Simulation summary

At the PBEsol on HSE06 geometries level, Ca on Al's site next to Ge on Al's site in alpha-Al2O3 [R-3c] (charge -1, spin 1/2, about C3 symmetry, nucleus: O with 3 Al at 1.82 to 1.94 Å and 1 Ge at 2.05 Å, 2.05 Å from the atom with the most spin, mean of 3 alike) (remark: this charge is never the stable one) shows an isotropic ¹⁷O hyperfine coupling a of -115 MHz, an axial ¹⁷O hyperfine coupling b (A∥ = a + 2b) of -17.5 MHz, a quadrupole coupling eQVzz/h of ¹⁷O of 2.28 MHz and a net spin on the atom (in its Voronoi cell) of 0.114 electrons.
According to DD-PBE0 on HSE06 geometries, a pair made of a Sn-on-Hf substitution and a Cu interstitial in m-hafnium dioxide (charge +2, spin 1/2, about C1 symmetry, nucleus: O with 1 Cu at 1.93 Å, 2 Hf at 2.14 to 2.22 Å and 1 Sn at 2.15 Å, 1.93 Å from the atom with the most spin) has an isotropic ¹⁷O hyperfine coupling a of -39.8 MHz, an axial ¹⁷O hyperfine coupling b (A∥ = a + 2b) of -16.0 MHz, a quadrupole coupling eQVzz/h of ¹⁷O of 3.76 MHz and a net spin on the atom (in its Voronoi cell) of 0.088 electrons.
At the DD-PBE0 on HSE06 geometries level, a Pt-on-Zr substitution in monoclinic zirconium oxide [P2$_{1}$/c, No. 14] (charge +1, spin 1/2, about C1 symmetry, nucleus: O with 1 Pt at 2.00 Å and 3 Zr at 2.18 to 2.34 Å, 3.93 Å from the atom with the most spin) shows an isotropic ¹⁷O hyperfine coupling a of 1.32 MHz, an axial ¹⁷O hyperfine coupling b (A∥ = a + 2b) of -5.33 MHz, a quadrupole coupling eQVzz/h of ¹⁷O of -6.09 MHz and a net spin on the atom (in its Voronoi cell) of 0.020 electrons.
According to DD-PBE0 on HSE06 geometries, a pair made of a Hf-on-Si substitution and a P-on-Si substitution in α-quartz silicon(IV) oxide [P3$_{2}$21, No. 154] (charge 0, spin 1/2, about C1 symmetry, nucleus: O with 1 Si at 1.63 Å, 1 P at 1.73 Å and 1 Hf at 2.82 Å, 1.73 Å from the atom with the most spin) (remark: this charge is never the stable one) has an isotropic ¹⁷O hyperfine coupling a of -168 MHz, an axial ¹⁷O hyperfine coupling b (A∥ = a + 2b) of -28.1 MHz, a quadrupole coupling eQVzz/h of ¹⁷O of -6.12 MHz and a net spin on the atom (in its Voronoi cell) of 0.174 electrons.
At the DD-PBE0 on HSE06 geometries level, a S-on-O substitution in magnesium monoxide [Fm$\bar{3}$m, No. 225] (charge +1, spin 1/2, about D2h symmetry, nucleus: O with 6 Mg at 2.10 to 2.14 Å, 3.0 Å from the atom with the most spin, mean of 8 alike) shows an isotropic ¹⁷O hyperfine coupling a of -1.80 MHz, an axial ¹⁷O hyperfine coupling b (A∥ = a + 2b) of -3.06 MHz, a quadrupole coupling eQVzz/h of ¹⁷O of -0.57 MHz and a net spin on the atom (in its Voronoi cell) of 0.016 electrons.
At the r2SCAN on HSE06 geometries level, a W-on-Hf substitution in ordered Hf$_{0.5}$Zr$_{0.5}$O$_{2}$ [Pc, No. 7] (polar orthorhombic phase, Hf and Zr in alternate (001) planes, charge -2, spin 1, about C1 symmetry, nucleus: O with 2 Zr at 2.12 to 2.24 Å, 1 W at 2.18 Å and 1 Hf at 2.24 Å, 2.18 Å from the atom with the most spin) (remark: this charge is never the stable one; in a test radical the isotropic part was over 25% off the all-electron value) shows an isotropic ¹⁷O hyperfine coupling a of -8.17 MHz and an axial ¹⁷O hyperfine coupling b (A∥ = a + 2b) of 2.11 MHz.